Formula, System, Theory, Remark, Hopping barrier to a neighbouring vacant W site [eV]
Ta atom occupying an W site in amorphous W4N, mean over sites, RPBE on r2SCAN geometries, not checked against measurements; a learned potential made the glass; sites were chosen for an easy hop of the host's atom, 0.59